Computed values

Crystal	Symmetry	Method	Remark	Compression modulus [GPa]
Ta2SiGe	Pmc2_1	PET-OMat-S (machine-learned potential)	-	186
CaIr2Al7	I4/mmm	r²SCAN	-	99
MgCrGaO4	Imma	MACE-MPA-0 (machine-learned potential)	not the ground state	177
TiMoVO6	P-31c	MACE-MPA-0 (machine-learned potential)	-	187